At the r2SCAN + dilute-defect thermodynamics level, Al6Re (Cmcm, #63) (Al-rich by 0.2 at.%) (remark: this method missed its lab check on diffusion in compounds; a lower path may exist; may not be converged with the cell's size) shows an E_a,eff for V_Re-mediated diffusion along [001] at 300 °C (formation + migration) of 4.33 eV.